DFT results

Q: What does r2SCAN+rVV10 give for the reaction La-O + H2 → La-H + H-O of one molecule with one La-O bond in glassy La$_{2}$O$_{3}$ (reactant state with the molecule at one representative scissile bond (2.41 Å), target La centre bound to 7 O, leaving-group O bound to 3 La at 104° and 122° to the scissile bond) (remark: a learned potential made the glass; other bonds change too)?
A: The Bader charge on the attacked La atom is 2.10 e, the atoms-in-molecules (AIM) net charge of the leaving oxygen is -1.37 e, the Bader charge of the molecule-derived attacking H is 0.06 e and the net Bader charge on the transferring H is -0.10 e.

Q: What does r2SCAN+rVV10 give for the reaction La-O + H2 → La-H + H-O of one molecule with one La-O bond in amorphous La2Si2O7 (at one 2.64 Å bond picked as typical, with the attacked La bonded to 8 O, and the leaving O to 1 Si and 3 La at angles of 94°, 98° and 113° to the bond, at the transition state) (remark: a learned potential made the glass; other bonds change too; the attacked bond doesn't fully break)?
A: The Bader charge on the attacked La atom is 2.15 e, the atoms-in-molecules (AIM) net charge of the leaving oxygen is -1.46 e, the Bader charge of the molecule-derived attacking H is -0.62 e and the net Bader charge on the transferring H is 0.60 e.